First-principles data

L12-ordered CoPt$_3$, double counting: fixed, bands: r2scan, kelvin: 600; r2SCAN+DMFT at 600 K with a fixed double counting (remark: with mostly assumed scattering); paramagnet's electronic thermal conductivity at 600 K by DMFT: 50.9 W/(m K)
Ba$_2$O$_9$PbTe$_3$ (P3); r2SCAN+rVV10; formation energy: -1.8 eV/atom
AsCsIn$_2$Sb (I4mm); DFT (r2SCAN); shear modulus: 7 GPa; Young's modulus: 19 GPa
Mg3H4O (P3m1); DFT (r2SCAN); net magnetic moment: 0.0 μB/atom
LiNiPtSb (P4/nmm); DFT (PBEsol); bulk modulus: 140 GPa
AcTaO4 (P21/c), temperature: 600; DFT (r2SCAN); lattice thermal conductivity along c at 600 K by the Boltzmann equation in r2SCAN: 1.08 W/(m K)
CdGa$_2$P$_4$Si (I$\bar{4}$2m); r2SCAN, harmonic; lowest optical phonon at Γ (negative if imaginary) by r2SCAN: 85 cm⁻¹; highest phonon at Γ without the LO shift by r2SCAN: 481 cm⁻¹; lowest phonon among the waves that double the cell (negative if imaginary) by r2SCAN: 68 cm⁻¹; most imaginary phonon (negative, or 0 if there is none) by r2SCAN: 0 cm⁻¹; top of the phonon spectrum by r2SCAN: 498 cm⁻¹; mean phonon frequency by r2SCAN: 257 cm⁻¹
Co$_3$Fe$_3$Rh$_2$(104) surface (P4/mmm); DFT (r2SCAN); work function: 4.8 eV
Al$_2$KNaSb$_8$ (Pmn2$_1$), temperature: 600, bands: hse06, carriers: electrons, doping: 19; AMSET without the carriers' screening of phonons (r2SCAN's bands fitted to HSE06's, with spin-orbit coupling); share of polar phonons in the pure crystal's scattering of electrons at 600 K: 79 %; rate at which polar phonons scatter electrons in the pure crystal at 600 K: 55.1 per ps; conductivity with 10¹⁹ electrons per cm³ at 600 K by AMSET: 110 S/cm; Seebeck coefficient with 10¹⁹ electrons per cm³ at 600 K by AMSET: -338 μV/K
metaboric acid (Pna2$_1$); DFT (r2SCAN); formation energy: -1.9 eV/atom; vs experiment: HBO2 (phase not stated): formation enthalpy = -794.25 kJ/mol (298.15 K)
LiGaTi2O6 (Cm); DD-r2SCANH with spin-orbit coupling; excess of the least direct gap over the band gap by DD-r2SCANH: 0.00 eV
Ca$_2$O$_6$ScTa(011) surface (P$\bar{1}$); DFT (r2SCAN); surface energy: 1.4 J/m2
TaTi$_2$(110) surface (I4/mmm); DFT (LDA); work function: 4.8 eV
GaRbCs2OS2 (P2_1/c, No. 14); DFT (r2SCAN); calculated least direct gap: 3.18 eV
GeK$_2$MgO$_4$ (Pca2$_1$); r2SCAN+rVV10; net magnetic moment: 0.0 μB/atom
Ge3SiS8 (Cc), (010) surface; r2SCAN+rVV10; surface energy: 0.6 J/m2
Mg$_7$N$_2$Sc$_3$ (R$\bar{3}$m); DFT (r2SCAN); resistivity at 300 K of a square wire 8 nm wide in r2SCAN: 21.4 μΩ cm; product of density and phonon-limited resistivity at 300 K: 33.0 μΩ cm g/cm³
Ga$_2$GeO$_5$ (C2/m); HSEsol; net magnetic moment: 0.0 μB/atom
HfMoTaTc (F$\bar{4}$3m), spin-orbit: if heavy; the Boltzmann equation for a metal (on r2SCAN's electron-phonon coupling, with PBEsol's spin-orbit correction); phonon-limited resistivity at 300 K: 7.22 μΩ cm; phonon-limited resistivity at 300 K along the best direction in r2SCAN, with any correction for spin-orbit coupling: 7.22 μΩ cm; ratio of the highest to the lowest resistivity by direction in r2SCAN, with any correction for spin-orbit coupling: 1.00; mean free path of electrons at 300 K in r2SCAN, with any correction for spin-orbit coupling: 10.3 nm; Drude lifetime of the electrons at 300 K in r2SCAN, with any correction for spin-orbit coupling: 12.7 fs; resistivity at 300 K of a square wire 8 nm wide in r2SCAN, with any correction for spin-orbit coupling: 16.4 μΩ cm
BiLaS$_3$ (P2$_1$/c); DFT (r2SCAN); calculated least direct gap: 2.18 eV; calculated band gap with spin-orbit coupling: 1.60 eV
CsI$_5$Sn$_2$ (C2/m); r2SCAN, of the electrons alone, at long wavelengths; birefringence: 0.465; refractive index: 2.713
MgO$_4$Ta$_2$ (Pnnm); DFT (r2SCAN); formation energy: -2.7 eV/atom
zincblende beryllium polonide; hybrid DFT (HSE06); calculated band gap: 2.2 eV
FeMgO$_4$Sc (R3m); r2SCAN+U; formation energy: -2.8 eV/atom